When the recoil ejection of Cl from the surface of aminated monoclinic HfO2(001), with 3.8 bridging NH2 and 3.8 bridging OH per nm², then modified (added HCl: 1.9 per nm²) (Cl bonded to 2 Hf atoms of the slab and 0.96 Å lower than the highest atom, initial velocity along the outward normal, 1.06 nm² supercell, T = 0 K) is calculated with r2SCAN meta-GGA (remark: not checked against measurements), the neutral Cl removal energy at frozen geometry is 5.52 eV.
When the recoil ejection of MgF from the surface of initially bare MgO(100), then modified (O replaced by 2 F: 0.7 per nm²) (kick along the outward normal to the group MgF as a whole with ligands that it shared with its neighbours, which has 4 Mg-O, 1 Mg-F and 1 F-Mg bonds to the surface and whose Mg lies 1.41 Å below the highest atom, 1.41 nm² cell at 0 K) is calculated with RPBE on r²SCAN geometries (remark: not checked against measurements), the energy to remove a neutral MgF fragment to infinity without any relaxation is 7.66 eV.
We ran RPBE on r²SCAN geometries on the recoil ejection of SiO from the surface of 2×1 reconstructed Si<sub>0.5</sub>Ge<sub>0.5</sub>(100) surface, each dimer atom bearing one H, with O added at a density of 0.8 per square nanometre (SiO kicked as a unit along the outward surface normal, shared ligands included, bound by 3 Si-Ge and 1 O-Si bonds, Si 2.83 Å below the topmost atom, 1.22 nm² supercell, T = 0 K) (remark: not checked against measurements) and found that its energy to remove a neutral SiO fragment to infinity without any relaxation is 5.90 eV.
When the recoil ejection of SiCl from the surface of pristine Si(100) in the p(2×2) buckled-dimer reconstruction after an uptake of 1.7 HCl nm⁻² (whole SiCl group kicked along the outward surface normal, 3 Si–Si bonds to the surface, group's Si atom 1.94 Å below the topmost atom, 1.18 nm² cell, 0 K) is calculated with r2SCAN meta-GGA (remark: this method missed its lab check on differences between elements' cohesive energies), the energy to remove a neutral SiCl fragment to infinity without any relaxation is 6.15 eV.